We ran DFT-HSE06 on a Pb dopant on a Ga site (Pb_{Ga}) (site 1 of 3) in orthorhombic La2Pt3InGa4 (C222) (1 in 12) and found that its substitutional energy is 1.1 eV.